DFT results

PET-OMAD-S (machine-learned potential) run on orthorhombic Al2 Cu1 Ir1 W2 (F222, No. 22) (remark: without LO-TO splitting) finished: top zone-centre optical mode = 381 1/cm
DFT-PBEsol run on RuAl (Pmmn) finished: mean density of states in a window of roughly ±0.2 eV centred on EF = 1.038 states/eV per atom, mean Fermi velocity ⟨vF⟩ = 3.233 10⁵ m/s, intraband plasma frequency ωp (isotropic average) = 5.444 eV, directionally averaged resistivity–mean free path product = 7.213 10⁻¹⁶ Ω m²
DFT-HSE06 run on rhombohedral Al5 As5 Bi2 Ga2 (R3m, No. 160) finished: theoretical energy gap = 0.00 eV
optB88-vdW run on BaIrAs2 (R-3m) finished: volume per atom = 23.1 A^3/atom
DFT-r2SCAN run on monoclinic Cd1 K1 Na1 S2 (P2/c, No. 13) finished: lowest q = 0 optical phonon frequency ν_opt (minus sign if imaginary) = -88.24 1/cm, orientationally averaged electronic relative permittivity εr,∞ = 3.290, n∞ (orientational average) = 1.814
HSE12 run on MgTe (R-3m) finished: theoretical lowest direct bandgap = 3.225 eV; vs expt.: MgTe (zincblende, F-43m): band gap 3.4 eV (direct, low temperature)
DFT-r2SCAN run on LaLuO3 (P-6m2) finished: orientationally averaged effective hole mass (harmonic average) = 1.794 m₀
SG4 run on cubic H1 Na3 O4 Se1 (P-43m, No. 215) finished: Voigt–Reuss–Hill shear modulus = 15.35 GPa, Young's modulus (Voigt–Reuss–Hill average) = 40.31 GPa, stiffness matrix element C11 = 50.12 GPa, stiffness matrix element C12 = 28.89 GPa, stiffness matrix element C44 = 19.65 GPa
DFT-PBEsol run on hexagonal Al3 Ti4 (P6/mmm, No. 191), [1-100], [0001] shear strain component = +1.5% finished: mean density of states in a window of roughly ±0.2 eV centred on EF = 0.594 states/eV per atom, E_strain = 1.027 meV per atom, shear stress = 1.371 GPa
DFT-r2SCAN run on CaMg3P2N6 (P1) finished: volume per atom = 11.5 A^3/atom
DFT (LDA) run on tetragonal As2 Cs1 Mg4 P1 (P4/mmm, No. 123), biaxially strained by +2% in the (100) plane, cell otherwise fixed (remark: without LO-TO splitting) finished: top zone-centre optical mode = 317 1/cm
PBEsol+U+D4 run on hexagonal Ba1 Mg1 O1 S1 (P6_3mc, No. 186) finished: K0 = 60 GPa